First-principles data

* CaHf2N4Sc (Imma, #74): DFT (r2SCAN) EFG Vzz (Ca) 1.11 ×10²¹ V/m², asymmetry parameter of the electric field gradient at Ca 0.35, modulus of the calcium nuclear quadrupole coupling e²Qq/h 1.10 MHz, position of the highest-frequency peak in the calcium NQR spectrum 0.232 MHz, EFG Vzz (Sc) 0.80 ×10²¹ V/m², asymmetry parameter of the electric field gradient at Sc 0.42
* AsCrRh (P-62m, #189): DFT (r2SCAN) EFG Vzz (Cr) -1.23 ×10²¹ V/m², asymmetry parameter of the electric field gradient at Cr 0.20, modulus of the chromium nuclear quadrupole coupling e²Qq/h 4.46 MHz, position of the highest-frequency peak in the chromium NQR spectrum 2.24 MHz, EFG Vzz (Rh) 2.93 ×10²¹ V/m², asymmetry parameter of the electric field gradient at Rh 0.36
* Zr2Ni3Zn9 (C2/c): DFT (r2SCAN) EFG Vzz (Zr) -1.90 ×10²¹ V/m², asymmetry parameter of the electric field gradient at Zr 0.78, modulus of the zirconium nuclear quadrupole coupling e²Qq/h 8.10 MHz, position of the highest-frequency peak in the zirconium NQR spectrum 2.22 MHz
* K2O2Se2U (C2/m, #12): DFT (r2SCAN) EFG Vzz (K) 0.22 ×10²¹ V/m², asymmetry parameter of the electric field gradient at K 0.09, modulus of the potassium nuclear quadrupole coupling e²Qq/h 0.317 MHz, position of the highest-frequency peak in the potassium NQR spectrum 0.159 MHz, EFG Vzz (U) 42.1 ×10²¹ V/m², asymmetry parameter of the electric field gradient at U 0.56
* Ag4InMg3 (P4/mmm, #123): DFT (r2SCAN) EFG Vzz (Ag) 0.65 ×10²¹ V/m², asymmetry parameter of the electric field gradient at Ag 0.04, EFG Vzz (In) 0.85 ×10²¹ V/m², asymmetry parameter of the electric field gradient at In 0.00, modulus of the indium nuclear quadrupole coupling e²Qq/h 15.9 MHz, position of the highest-frequency peak in the indium NQR spectrum 2.66 MHz
* ordered La4Sn0.5Ge2.5 (I-4, #82): DFT (r2SCAN) EFG Vzz (Sn) 5.05 ×10²¹ V/m², asymmetry parameter of the electric field gradient at Sn 0.00
* LaPSi (Cmcm, #63): DFT (r2SCAN) EFG Vzz (La) 5.02 ×10²¹ V/m², asymmetry parameter of the electric field gradient at La 0.20, modulus of the lanthanum nuclear quadrupole coupling e²Qq/h 25.0 MHz, position of the highest-frequency peak in the lanthanum NQR spectrum 5.34 MHz, EFG Vzz (Si) 1.32 ×10²¹ V/m², asymmetry parameter of the electric field gradient at Si 0.77
* AlCsO4Ti (Imm2, #44): DFT (r2SCAN) EFG Vzz (Al) -1.58 ×10²¹ V/m², asymmetry parameter of the electric field gradient at Al 0.14, modulus of the aluminum nuclear quadrupole coupling e²Qq/h 5.61 MHz, position of the highest-frequency peak in the aluminum NQR spectrum 1.68 MHz, EFG Vzz (Ti) -1.36 ×10²¹ V/m², asymmetry parameter of the electric field gradient at Ti 0.88
* Ag2CuPd (P4/mmm, #123): DFT (r2SCAN) EFG Vzz (Pd) -1.49 ×10²¹ V/m², asymmetry parameter of the electric field gradient at Pd 0.00, modulus of the palladium nuclear quadrupole coupling e²Qq/h 23.8 MHz, position of the highest-frequency peak in the palladium NQR spectrum 7.14 MHz, EFG Vzz (Cu) 1.81 ×10²¹ V/m², asymmetry parameter of the electric field gradient at Cu 0.00
* LiO5SiTa (C2/c, #15): DFT (r2SCAN) EFG Vzz (Li) -0.176 ×10²¹ V/m², asymmetry parameter of the electric field gradient at Li 0.74, modulus of the lithium nuclear quadrupole coupling e²Qq/h 0.170 MHz, position of the highest-frequency peak in the lithium NQR spectrum 0.093 MHz, EFG Vzz (Ta) -12.2 ×10²¹ V/m², asymmetry parameter of the electric field gradient at Ta 0.64
* Br6CoCu2 (Ibam, #72): r2SCAN+U+rVV10 EFG Vzz (Cu) -11.5 ×10²¹ V/m², asymmetry parameter of the electric field gradient at Cu 0.49, modulus of the copper nuclear quadrupole coupling e²Qq/h 61.2 MHz, position of the highest-frequency peak in the copper NQR spectrum 31.8 MHz, EFG Vzz (Co) 4.02 ×10²¹ V/m², asymmetry parameter of the electric field gradient at Co 0.11
* Mg(NO3)2·2H2O (P2_1/c, #14): r2SCAN+rVV10 EFG Vzz (Mg) -1.22 ×10²¹ V/m², asymmetry parameter of the electric field gradient at Mg 0.62, modulus of the magnesium nuclear quadrupole coupling e²Qq/h 5.86 MHz, position of the highest-frequency peak in the magnesium NQR spectrum 1.65 MHz, EFG Vzz (N) -0.60 ×10²¹ V/m², asymmetry parameter of the electric field gradient at N 0.95